DFT results

1. Al2ScYN4 in Pmm2, no. 25: DFT (PBE) electron band mass 0.35 m_0